{"formula": "cubic LuH2", "case": "(111) plane strained biaxially by +1%", "xc": "CHGNet 0.3.0 (machine-learned potential)", "elastic strain energy [meV/atom]": 0.630, "mean biaxial stress (tension positive) [GPa]": 0.810}
{"formula": "ZrTiO4", "sg": "C2/m", "case": "-1% biaxial strain in the (001) plane", "xc": "PET-MAD-S 1.6+D3(BJ) (machine-learned potential)", "elastic strain energy [meV/atom]": 1.978, "mean biaxial stress (tension positive) [GPa]": -2.432}
{"formula": "Ti4Co7Ge6", "sg": "Im-3m", "case": "+2% uniaxial strain along [111]", "xc": "PET-MAD-S 1.6 (machine-learned potential)", "elastic strain energy [meV/atom]": 4.215, "uniaxial stress (tension positive) [GPa]": 5.160}
{"formula": "Zr4Al3C6", "sg": "P63/mmc", "case": "-1% uniaxial strain along [11-20]", "xc": "PET-OMat-S (machine-learned potential)", "elastic strain energy [meV/atom]": 1.359, "uniaxial stress (tension positive) [GPa]": -3.549}
{"formula": "TaWTi2N4", "sg": "P3m1, trigonal", "case": "ε_[0001] = +1.6%, uniaxial", "xc": "CHGNet 0.3.0 (machine-learned potential)", "elastic strain energy [meV/atom]": 2.775, "uniaxial stress (tension positive) [GPa]": 5.397}
{"formula": "ZnTe", "sg": "P6_3mc, hexagonal", "case": "(0001) plane strained biaxially by +1%", "xc": "Stillinger-Weber (force field)", "elastic strain energy [meV/atom]": 1.532, "mean biaxial stress (tension positive) [GPa]": 0.874}
{"formula": "Si2CGe", "sg": "P-4m2", "case": "-1% uniaxial strain along [110]", "xc": "GFN1-xTB (tight binding)", "elastic strain energy [meV/atom]": 0.706, "uniaxial stress (tension positive) [GPa]": -1.285}
{"formula": "lithium formate monohydrate (LiCH3O3)", "case": "(001) plane strained biaxially by -0.5%", "xc": "MACE-MPA-0+D3(BJ) (machine-learned potential)", "elastic strain energy [meV/atom]": 0.043, "mean biaxial stress (tension positive) [GPa]": -0.141}
{"formula": "SbBr3", "sg": "C2/m, monoclinic", "case": "ε_[100] = -2.4%, uniaxial", "xc": "r2SCAN+D4", "elastic strain energy [meV/atom]": 1.428, "uniaxial stress (tension positive) [GPa]": -0.506}
{"formula": "SnO", "case": "isolated sheet, biaxial in-plane strain ε = +2.4%", "xc": "MACE-MPA-0 (machine-learned potential)", "elastic strain energy [meV/atom]": 6.702, "average in-plane stress (tensile positive) [N/m]": 1.172}
{"formula": "Cd2Zn2S3Se", "sg": "P3m1", "case": "+3% biaxial strain in the (0001) plane, other dimensions held", "xc": "Stillinger-Weber (force field)", "elastic strain energy [meV/atom]": 21.45, "mean biaxial stress (tension positive) [GPa]": 4.741}
{"formula": "2H-SiC", "case": "(11-20) plane strained biaxially by +1%", "xc": "MACE-MPA-0 (machine-learned potential)", "elastic strain energy [meV/atom]": 3.453, "mean biaxial stress (tension positive) [GPa]": 5.144}
{"formula": "InN", "sg": "F-43m", "case": "-3% biaxial strain in the (001) plane", "xc": "PBEsol", "elastic strain energy [meV/atom]": 13.03, "mean biaxial stress (tension positive) [GPa]": -4.492}
{"formula": "Nb5C2N3", "sg": "Immm, orthorhombic", "case": "(001) plane strained biaxially by +2.4%", "xc": "PET-OMAD-S (machine-learned potential)", "elastic strain energy [meV/atom]": 18.52, "mean biaxial stress (tension positive) [GPa]": 11.00}
{"formula": "Ge2HfN4", "sg": "Pm", "case": "+1.5% biaxial strain in the (010) plane", "xc": "PET-OMAD-S (machine-learned potential)", "elastic strain energy [meV/atom]": 5.739, "mean biaxial stress (tension positive) [GPa]": 4.437}
{"formula": "Hf3ZrO8", "sg": "P-42m", "case": "-1% biaxial strain in the (001) plane", "xc": "PBEsol", "elastic strain energy [meV/atom]": 4.436, "mean biaxial stress (tension positive) [GPa]": -6.236}